Calculated properties

PBEsol gives interstitial Fe in zinc-blende GeSi [F-43m] (ordered model, neutral, 2 unpaired electrons) (remark: from a small supercell, whose images affect the defect strongly) a shortest Fe–Si distance around Fe (×4) of 2.41 Å, a stretching force constant between iron and each of its 4 nearest silicon atoms of 2.6 eV/Å², a shortest Fe–Ge distance around Fe (×6) of 2.80 Å and a stretching force constant between iron and each of its 6 nearest germanium atoms of 1.0 eV/Å².